{"compound": "tetragonal Mg2ZnAs2P4", "space_group": "P-42m, tetragonal", "method": "r2SCAN", "mean density of states in a window of roughly ±0.4 eV centred on E_F [states/eV per atom]": 0.246}